Computed values

When MgRuPtSn (space group Pmmm, no. 47) is calculated with r2SCAN meta-GGA, the absorption cross section per unit volume of a small sphere in water from 400 to 700 nm is 14 μm²/μm³ and the absorption cross section per unit volume of a small sphere in water from 700 to 1350 nm is 6.4 μm²/μm³.